First-principles data

With vdW-DF3-opt1, we obtain for monoclinic Ca3Zn2Ge4 (010) in C2/m, #12 (8.4 Å film) a DOS within ~0.2 eV of EF of 0.355 states/eV per atom.